bare, unpassivated (100) TiN, surface N atom (bonded to 5 Ti, and to Si of the adsorbate; level with the adsorbate-free surface's top heavy atom) beside intact adsorbed trisilylamine, areal coverage of 0.86 per square nanometer; r2SCAN+rVV10 (remark: at best metastable, as a reacted form is lower); shortest N–Ti bond length: 2.15 Å; largest bond length d(N–Ti): 2.25 Å; N(surface)-Si(adsorbate) bond distance: 1.75 Å